DFT results

formula  symmetry  case  functional  remark  result
monoclinic HfO2  P21/c  Sc on Hf's site next to interstitial Cu, net spin 0 μB at charge +2 and 1 μB at charge +1  HISS  -  generalized coordinate change ΔQ, charge states +2/+1 1.96 amu^½ Å; maximum atomic displacement between charge states +2 and +1 0.11 Å
(10-10) face of α-quartz SiO2 carrying 7.6 vicinal silanol groups per nm²  -  etch step (*O)3Si(OH) + H2O(g) + H2O(g) → (*O)2Si(OH)2 + *OH + H2O(g) (H2O breaking the Si-O back bond, with a second H2O as the proton's relay), periodic slab with a lateral area of 1.31 nm²  HSE06-D3(BJ)//r2SCAN+rVV10  not checked against measurements  E(slab with both reactants co-adsorbed) − E(slab) − ΣE(isolated molecules) -1.26 eV; relative energy of the separated products (separated reactants = 0) 1.84 eV; reaction energy ΔE at the most favourable site found (isolated reactants to isolated products) -0.02 eV; energy of the adsorbed products relative to the separated reactants 1.12 eV
H2 adsorbed on the (0001) surface of ruthenium precovered with 1.9 hfac per nm²  -  1.59 nm² cell, hfac: hexafluoroacetylacetonate  rev-vdW-DF2  -  shortest H-Ru distance (adsorbate H, surface Ru) 1.76 Å; H–H bond length in the adsorbate 0.88 Å
reaction MoCp(CO)2(NO)* → Mo(cyclo[CCHCHCHCH])(CO)2(NO)* + H* on Mo(321)  -  -  harmonic transition-state theory on rev-vdW-DF2  this method missed its lab check on barriers; an adsorbate's ring lies on the surface, and has nearly left its metal; it probably has a faster way to split  log10(k_rev/s⁻¹) at 300 °C, per site at unit coverages -2.4